[r2SCAN+U] Co2SiO4 [Fd-3m]: net spin moment = 0.86 μB/atom